DFT results

With harmonic transition-state theory on RPBE//rev-vdW-DF2, we obtain for the reaction SiH3CH3* → CH3* + SiH3* on Ni/Si-terminated NiSi(111) precovered with 1.9 (Cp) per nm² (1.54 nm² cell) (remark: only an estimate, as no saddle converged) a log10 of the reverse reaction rate per site in s⁻¹ at unit coverages and 300 °C of -9.4 and a log10 of the reactive uptake coefficient at 300 °C, excluding site blocking by the layer of -16.6.
With harmonic transition-state theory on optB88-vdW//rev-vdW-DF2, we obtain for the decomposition of surface-bound RuO(C6H6) to surface-bound Ru(C6H6) and oxygen adatom on Ru(10-11) (remark: the same calculation in rev-vdW-DF2 missed its lab check on barriers; an adsorbate's ring lies on the surface, and has nearly left its metal; close to its periodic image, so may depend on the cell's size) a log10 of the reverse reaction rate per site in s⁻¹ at unit coverages and 300 °C of 8.6.